bare Cr2O3(01-12) surface, reaction Cr(acac)3* + 3 H* (on O) → Cr vacancy holding 3 H + Cr(acac)3(g) at a top Cr atom (originally bonded to 5 O), 1.32 nm² cell by HSE06-D3(BJ)//r²SCAN+rVV10 (remark: not checked against measurements; a state may be metastable; crowded by its periodic images) => etch product desorption energy 3.26 eV
electron-impact fragmentation of AsHI gas into the cation AsH⁺ and the atomic anion I⁻ by PBE0-D3(BJ)//ωB97X-D3(BJ) (remark: not checked against measurements) => thermochemical onset at 0 K 8.82 eV
wurtzite-type AlN with gadolinium substituted on 8.33% of the cation sites, (0001) film at -1% biaxial strain, one quasi-random Al44Gd4N48 cell, single domain by DFT-r2SCAN (remark: not checked against measurements) => elastic stiffness C11 368 GPa, elastic stiffness C12 149 GPa, elastic stiffness C13 115 GPa, elastic stiffness C33 356 GPa, elastic stiffness C44 102 GPa
InGaZnO4 in the amorphous state, O atom (bonded to 2 In and 1 Ga; 2.79 Å from the defect) at interstitial H (charge -1; as H on metal; nearest metals In at 1.7 Å, Ga at 1.9 Å, Ga at 2.9 Å, In at 3.4 Å and In at 3.5 Å) by DFT-r2SCAN (remark: not checked against measurements; a learned potential made the glass; usually not the lowest form at this charge; without the cell's charged background, about 0.2 eV higher per unit of positive charge; with the core hole its sign may differ) => initial-state O 1s core-level binding energy shift relative to the O average in the defect-free film 0.00 eV, initial-state O 1s core-level binding energy shift relative to the same atom in the defect-free structure -0.17 eV
Cu native-oxide surrogate, Cu2O(100) with 5.6 bridging OH per square nanometer, reaction H2 → H* + H*, 1.43 nm² cell, gas at 10 Pa by transition-state theory on r²SCAN+rVV10 (remark: this method missed its lab check on barriers; a higher saddle may lie on the way; a lower path may exist; with estimated vibrations) => log10 of the attempt frequency for reaction from the adsorbed state in s⁻¹ at 250 °C 9.6, log10 of the forward rate constant from the adsorbed state (s⁻¹) at 250 °C -2.6
C-doped Si (Fd-3m, 3.9×10²⁰ cm⁻³, 0.781 at.% substitutional C), periodic array of neutral dopants, at the undoped r2SCAN lattice, no spin-orbit coupling by DFT-r2SCAN (remark: the same calculation in HSE06 missed its lab check) => computed change in the gap between the host-like VBM and CBM on doping -0.006 eV
H-terminated Si(100)-(2×1) (one H per dimer atom), C atom (in C3H7O; bonded to 3 H and C; one of 2 alike) of reacted acetone (turned into C3H7O (with H from the slab, on Si)), coverage 0.85 per nm² by r²SCAN+rVV10 (remark: other products may be lower) => interatomic distance between bonded C and H atoms 1.09 Å, C-C bond distance 1.51 Å, height along the surface normal, measured from the adsorbate-free slab's topmost heavy atom 3.2 Å
In2O3 in the amorphous state, O atom (bonded to 3 In; 2.44 Å from the defect) at interstitial H (charge -1; as H on metal; nearest metals In at 1.9 Å, In at 1.9 Å, In at 2.6 Å, In at 2.6 Å and In at 3.8 Å) by LAK on r²SCAN geometries (remark: such values missed their lab check; a learned potential made the glass; usually not the lowest form at this charge) => ¹⁷O QCC (C_Q) 5.55 MHz
a stack of α-In2Se3-type Ga2Se3 (fourfold side up), α-In2Se3-type Ga2Se3 (fourfold side up) and α-In2Se3-type Ga2Se3 (fourfold side down) (bottom to top) in AcBbA BaCcB CaAbC stacking, sites lettered from the bottom, anions in capitals by optB86b-vdW (remark: not checked against measurements; rough, as the gap is nearly or fully closed) => valence band edge Ev relative to the vacuum above the top surface -5.438 eV, conduction-band minimum (CBM) measured from the upper-surface vacuum level -5.447 eV
alpha-Ti (space group P63/mmc), substitutional Pd dopant by DFT-PBEsol (remark: this method missed its lab check) => relaxation volume ΔV_rel -3.7 Å^3, strain derivative of the formation energy under tensile biaxial strain in the (001) plane 36 meV/%, slope of defect formation energy vs. axial tensile strain, uniaxial stress in the [100] direction 10 meV/%
atomic B on Cl-precovered Mo(110) (8.9 Cl/nm²), 1.12 nm² cell by rev-vdW-DF2 (remark: this method missed its lab check on clean surfaces; the surface itself rearranges; the layer rearranges into a higher form than its reference, and a lower one may exist; an adsorbed atom has sunk below the surface) => formation energy (reference species: BH3(g), H2(g)) -0.44 eV, shift in adsorption energy vs. the clean surface (positive if weaker) 0.53 eV
TiO2 anatase, (100) film at +0.5% biaxial strain, space group Imma, the ideal anatase cell's axes, single domain at 0 K and fixed strain by r²SCAN+rVV10 with PBEsol's Born charges and ε∞ (remark: this method missed its lab check) => effective dielectric constant perpendicular to the film plane over a ±1 MV/cm field range 54.8, change in out-of-plane polarization from 0 to 1 MV/cm 4.77 μC/cm2, electrostatic energy density stored at 1 MV/cm along the film normal 2.38 J/cm³
vanadium silicide VSi2 (space group P6222), (11-20) facet, outer planes as cut: VSi2/V2Si2/Si2/VSi2 at depths of 0.0/1.1/1.2/2.3 Å by rev-vdW-DF2 (remark: not checked against measurements) => work function Φ 4.55 eV; vs experimental value: VSi2 (P6222): work function 3.2 eV (298 K)
cristobalite-like GeSe2 (space group I-42d), Ga at the Ge position by r²SCAN+rVV10 => gallium Bader net charge at a total defect charge of +1 1.03 e, gallium Bader net charge at a total defect charge of -1 1.06 e
MoO2Cl2 adsorbed on bare Cu(111), coverage 1.14 per nm², intact by RPA@PBEsol//r²SCAN+rVV10 (remark: not checked against measurements; partly dissociated, with a bond stretched by over 18%; at best metastable, as a reacted form is lower in r2SCAN+rVV10) => ΔE_ads (negative means binding) -1.09 eV
2H-MoS2, Sr at the Mo position, with the pure elements as reservoirs by rev-vdW-DF2 with HSE06 band edges (remark: a lower state may be missing; not checked against measurements) => formation energy (EF = Eg/2) 4.20 eV, favoured charge state with the Fermi energy at the middle of the band gap -1 e
A-La2O3, Mo interstitial defect by G₀W₀@r²SCAN + r²SCAN relaxation energies (remark: a lower state may be missing; less sure for a partly filled d or f shell; r2SCAN misplaces the host's 4f levels; a charge may not be stable; the host's gap may be too narrow; not converged with the cell's size; not checked against measurements) => (+2/+1) charge transition level above the VBM 3.16 eV
amorphous In-Ga-Zn oxide (In:Ga:Zn = 1:1:2), O atom (bonded to 2 In and 1 Zn; 3.97 Å from the defect) at interstitial H (charge +1; as a hydroxyl; nearest metals Ga at 2.3 Å, Zn at 2.4 Å, Ga at 2.7 Å, Zn at 2.9 Å and Ga at 3.6 Å) by DFT-r2SCAN (remark: not checked against measurements; a learned potential made the glass; without the cell's charged background, about 0.2 eV higher per unit of positive charge; with the core hole its sign may differ) => initial-state O 1s core-level binding energy shift relative to the O average in the defect-free film -0.78 eV, initial-state O 1s core-level binding energy shift relative to the same atom in the defect-free structure -0.29 eV
free-standing (001) slab of monoclinic (P21/c) ZrO2 with 6 cation layers, with 2 × (O added as a peroxide) on each face per 27 Å² cell by r²SCAN+rVV10 (remark: not checked against measurements) => surface energy γ (mean of both faces, relative to the crystal and free O2 at 0 K) 2.10 J/m2, E_rel w.r.t. monoclinic P21/c bulk and O2(g) at 0 K 585.7 meV per cation, energy change on O2 uptake by the bare film to form peroxide, per oxygen atom added (negative if favored) 0.228 eV, absolute value of the vacuum-level discontinuity across the film 0.00 eV, shift in bulk-based ionization potential from the bare-slab value (averaged over both surfaces) 1.19 eV
NbRuP (space group Pnma), r2SCAN structure, axes b < a < c by r²SCAN+SOC => ρλ along the a axis at constant λ 37.6 ×10⁻¹⁶ Ω m², ρ₀λ product along b (constant mean free path approximation) 32.7 ×10⁻¹⁶ Ω m², ρ₀λ product along c (constant mean free path approximation) 67.6 ×10⁻¹⁶ Ω m², ratio λ/⟨σ⟩ of mean free path to direction-averaged conductivity (constant λ) 41.7 ×10⁻¹⁶ Ω m²
gas-phase reaction between TaF5 and SiCl3 yielding TaF4 and SiCl3F by abstraction by transition-state theory with Eckart tunneling on PW6B95-D3(BJ)//ωB97X-D3(BJ) (remark: not checked against measurements; a lower saddle may exist; strong spin-orbit coupling is left out) => base-10 logarithm of the limiting high-pressure rate constant k∞ in cm³ molecule⁻¹ s⁻¹ at 100 °C -16.6, base-10 logarithm of the limiting high-pressure rate constant k∞ in cm³ molecule⁻¹ s⁻¹ at 200 °C -16.3, base-10 logarithm of the limiting high-pressure rate constant k∞ in cm³ molecule⁻¹ s⁻¹ at 300 °C -16.1, base-10 logarithm of the limiting high-pressure rate constant k∞ in cm³ molecule⁻¹ s⁻¹ at 400 °C -15.9
a-InGaZnO (In:Ga:Zn = 5:1:6), O atom (bonded to 1 In and 3 Zn; 3.00 Å from the defect) at an O vacancy holding one H (charge +1; as H on metal; the missing O was bonded to 1 In and 3 Zn; nearest metals Zn at 1.8 Å, In at 2.1 Å, Zn at 2.4 Å, Zn at 2.4 Å and In at 3.6 Å) by DFT-r2SCAN (remark: such values missed their lab check; a learned potential made the glass) => ¹⁷O QCC (C_Q) 2.61 MHz, ηQ 0.16
Ag (space group Fm-3m), free-standing 0.78 nm diameter [110] nanowire, 8 atoms per repeat by DFT-r2SCAN => Fermi-level DOS per atom 0.264 states/(eV atom)
GaAs:Se (F-43m, N_Se = 8.1×10²⁰ cm⁻³, 3.7% of As sites), periodic array of neutral dopants, at the undoped r2SCAN lattice, no spin-orbit coupling by TASK on r²SCAN geometries (remark: not checked against measurements) => energy of the L valley above the CBM (undoped) 0.337 eV, conduction valley shift (EL − Ec)_doped − (EL − Ec)_undoped 0.059 eV